formula  space group  method  electronic band gap at the r2SCAN+SOC level [eV]
C$_{34}$H$_{20}$F$_{4}$O$_{2}$  P-1  r2SCAN + spin-orbit coupling  1.16
HgAlTeI  P3m1  r2SCAN + spin-orbit coupling  1.86
ordered OsAs$_{1.5}$P$_{0.5}$  Pm  r2SCAN + spin-orbit coupling  0.68
LaAuOTe  Cmme  r2SCAN + spin-orbit coupling  0.61